First-principles data

When In_{Al} in TiCu₂Al (Fm-3m, No. 225) (1 in 8) is calculated with r2SCAN-L, the density of states within about 0.4 eV of the Fermi level is 0.465 states/eV per atom.

We ran r²SCAN on Al_{Ge} in Fe₅Ge₃ (P6₃/mcm, No. 193) (1 in 12) and found that its density of states within about 0.4 eV of the Fermi level is 0.607 states/eV per atom, its spin polarisation near the Fermi level is -50.40 %, its net spin moment of the cell is 45.27 μB and its largest spin moment on one atom is 2.897 μB.

When Br substituting for Se in Pd5InSe (P4/mmm) (1 in 4) is calculated with r2SCAN+SOC, the density of states within about 0.4 eV of the Fermi level is 0.427 states/eV per atom.

When ordered Zr₀.₅Ti₀.₅Si₀.₅Ge₀.₅Te (Pmm2, No. 25) is calculated with GGA-PBEsol, the density of states within about 0.4 eV of the Fermi level is 0.275 states/eV per atom, the shear modulus (Hill average) is 53.99 GPa, the Young's modulus (Hill average) is 131.3 GPa, the energy of mixing from ZrTiGe2Te2 and ZrTiSi2Te2 in the P4mm structure is 7.565 meV/atom, the Poisson's ratio (Hill average) is 0.216 and the longitudinal speed of sound in a polycrystal is 4.648 km/s.

We ran HSE06 on Si_{Sb} in BaZn₂Sb₂ (I4/mmm, No. 139) (1 in 10) and found that its density of states within about 0.4 eV of the Fermi level is 0.220 states/eV per atom.

When SrNiSi2 (P21/m) is calculated with HSE06, the density of states within about 0.4 eV of the Fermi level is 0.349 states/eV per atom.

When Fe_{Co} (site 6 of 6) in Co₃Pd₂ (P3m1, No. 156) (16.7% Fe) is calculated with r²SCAN, the density of states within about 0.4 eV of the Fermi level is 0.740 states/eV per atom, the spin polarisation near the Fermi level is -64.18 %, the net spin moment of the cell is 13.82 μB and the largest spin moment on one atom is 3.199 μB.

When Cd substituting for In (4-fold site) in In5S8 (I-4m2) (1 in 10) is calculated with OFR2, the density of states within about 0.4 eV of the Fermi level is 0.812 states/eV per atom.

We ran LDA on neutral Y_{Sn} in Y₆CoSn₂ (P31m, No. 157) (27-atom cell) and found that its density of states within about 0.4 eV of the Fermi level is 1.153 states/eV per atom.

We ran GGA-PBEsol on Sn substituting for Ga (9-fold site) in Hf3Co2Ga4 (P-6) (8.33% Sn) and found that its density of states within about 0.4 eV of the Fermi level is 0.480 states/eV per atom.

We ran GGA-PBEsol on Mn_{Ir} in IrB (Cmcm, No. 63) (1 in 16) and found that its density of states within about 0.4 eV of the Fermi level is 0.174 states/eV per atom.

When a neutral Mg vacancy in MgY2ScC (P4/mmm) (40-atom cell) is calculated with HSE06, the density of states within about 0.4 eV of the Fermi level is 0.535 states/eV per atom.

When Ir3Rh2 (I4/mmm) is calculated with TPSS, the density of states within about 0.4 eV of the Fermi level is 1.116 states/eV per atom.

When Pd₄Au₂Cu₅ (C2/m, No. 12) is calculated with GGA-PBEsol, the density of states within about 0.4 eV of the Fermi level is 0.451 states/eV per atom.

When Ti17MoSi6C6 (Amm2) is calculated with GGA-PBEsol, the density of states within about 0.4 eV of the Fermi level is 0.578 states/eV per atom.

We ran HSE06 on S_{Se} (site 1 of 3) in Sc₈As₃Se₄ (C2/m, No. 12) (25% S) and found that its density of states within about 0.4 eV of the Fermi level is 0.357 states/eV per atom.

We ran GGA-PBEsol on Mo substituting for V in Sc2VRh5B2 (P4/mbm) (1 in 4) and found that its density of states within about 0.4 eV of the Fermi level is 0.612 states/eV per atom, its spin polarisation near the Fermi level is 25.12 %, its net spin moment of the cell is 3.607 μB and its largest spin moment on one atom is 1.110 μB.

We ran TM on YPtPdIn (F-43m, No. 216) and found that its density of states within about 0.4 eV of the Fermi level is 0.498 states/eV per atom.

When Ag_{Au} (next to 6 Al and 4 Au) in Au₃Al₂ (Pnma, No. 62) (1 in 24) is calculated with BEEF-vdW, the density of states within about 0.4 eV of the Fermi level is 0.244 states/eV per atom.

When MnCu₂Ge (Cmcm, No. 63) is calculated with HSE06, the density of states within about 0.4 eV of the Fermi level is 0.258 states/eV per atom, the spin polarisation near the Fermi level is -18.43 %, the largest spin moment on one atom is 4.253 μB and the energy of mixing from Mn3Ge and Cu3Ge in the P63/mmc structure is -56.06 meV/atom.

We ran GGA-PBEsol on Cd_{Ge} in beta-MoGe₂ (I4/mmm, No. 139) (10% Cd) and found that its density of states within about 0.4 eV of the Fermi level is 0.394 states/eV per atom.

We ran r²SCAN on Si substituting for Al in Ca2AlO4 (I4/mmm) (1 in 5) and found that its density of states within about 0.4 eV of the Fermi level is 0.655 states/eV per atom.

When Ga_{B} (9-fold site) in Ta₃B₄ (Immm, No. 71) (1 in 20) is calculated with r²SCAN, the density of states within about 0.4 eV of the Fermi level is 0.270 states/eV per atom.

When MnFePdNi (P3m1, No. 156) is calculated with r²SCAN, the density of states within about 0.4 eV of the Fermi level is 0.630 states/eV per atom, the spin polarisation near the Fermi level is -36.23 % and the largest spin moment on one atom is 3.343 μB.